Calculated properties

an O vacancy in a sandwich of monoclinic HfO2(001) between TaC(001) electrodes (mixed Hf/Ta site (2 Hf, 1 Ta), 2.1 Å from the electrode's outermost plane at interface 1, 7.5×10¹³ cm⁻²) was studied in LAK (remark: one site in one model; includes another atom's leaving its site; not checked against measurements), where its ΔEf at the gate-electrode Fermi level, O2 molecules as reference equals 5.21 eV, its energy cost of moving oxygen from this site to an interstitial site deep in the electrode (negative when favourable) equals 6.89 eV, its energy change on transferring O from this site to a pre-existing C vacancy in the gate metal (negative if favorable) equals 2.55 eV and its O transfer energy from this site to the nearer interface (negative = favourable) equals 1.00 eV.

V_O with added F near the a-SiO2/a-InGaZnO4 interface (model 2) (1.7 Å from interface 1 on the amorphous SiO2 side) was studied in HSE (remark: one site in one model; shallow levels aren't counted; a nearby site is lower; a lower state of another sort isn't counted), where its charge state stable throughout the band gap of amorphous InGaZnO4 equals 1 e.

A Si atom (in C6H16NSi; bonded to 2 H and N, and to O of the surface) of reacted SiH3(NiPr2) (split into C6H16NSi (on Ga and O) and H (on Zn)) on bare a-InGaZnO4 (adsorbed at a surface density of 0.86 × 10¹⁴ per cm²) was studied in r2SCAN ΔSCF on r2SCAN+rVV10 geometries (remark: its lab check passed, but had no case like this; one small patch, and a learned potential made the glass; other products may be lower), where its Si 2p3/2 core-level binding energy (CLBE, from the surface's pre-adsorption vacuum level, aligned to one measured peak) equals 107.61 eV.

The reaction Ru(EtCp)2 → C14H17Ru* + H* (by C-H scission; Ru(EtCp)2 = bis(ethylcyclopentadienyl)ruthenium) at a full inhibitor layer of diethyl disulfide (bound by Et2S2 → 2 C2H5S*; 2.5 per nm²) on bare Ru(0001) surface (1.57 nm² supercell, gas pressure 10 Pa) was studied in transition-state theory on rev-vdW-DF2//r2SCAN+rVV10 (remark: not checked against measurements; an unconfirmed saddle; the inhibitors move aside, over an unknown barrier; with estimated vibrations), where its Arrhenius activation energy of the reaction from the adsorbed state at 250 °C equals 0.62 eV, its log10 k_fwd (k_fwd in s⁻¹, adsorbed reactant) at 250 °C equals 6.9, its log10 of the rate constant of the reverse reaction in s⁻¹ at 250 °C equals 10.0 and its base-10 logarithm of the reactive sticking coefficient, 250 °C equals -7.7.

Within RPBE//rev-vdW-DF2, the reaction MoH2Cp2* → MoH2(cyclo[CCHCHCHCH])(Cp)* + H* on Mo(110) precovered with 4.6 NH per nm² (surface cell area 1.75 nm²) is found to have an intrinsic activation energy of the surface step, from the adsorbed reactant of 1.22 eV and an ETS − E(gas-phase reactant) of -0.32 eV.

Within RPBE-D3//r2SCAN+rVV10, atomic N adsorbed on dried amorphous SiO2, with strained, exposed Si and 1.4 free OH per nm² (adsorbate surface density 0.69 × 10¹⁸ m⁻²) (remark: the same calculation in r2SCAN+rVV10 missed its lab check; one small patch, and a learned potential made the glass; the surface is metastable, as it has a lower form; a bond of the surface opens) is found to have an E_slab+ads − E_slab − E_ads,free of -1.90 eV and an energy of adsorption from half an isolated N2 molecule of 3.16 eV.

Within B2GP-PLYP-D3(BJ)//ωB97X-D3(BJ), the gas-phase ion-pair process e⁻ + BH(OH) → BH⁺ + OH⁻ + e⁻ (remark: not checked against measurements) is found to have a thermochemical threshold at 0 K of 13.44 eV.

a polar o-phase (Pca21) HfO2 (111) film with 5 layers of metal ions and vacuum on both sides (1×2 slab, polar c axis, OH⁻ and H⁺ adsorbed on the positive and negative faces respectively, 3 of each per 90 Å² cell) was studied in one-shot HSE06 on r2SCAN+rVV10 orbitals and geometries (remark: this method missed its lab check; sensitive to the arrangement of H; the k-mesh can miss a band edge), where its ionization energy from the bulk VBM at the positive polar surface equals 7.39 eV and its depth of the bulk valence band maximum below the vacuum level of the negative polar face equals 6.55 eV.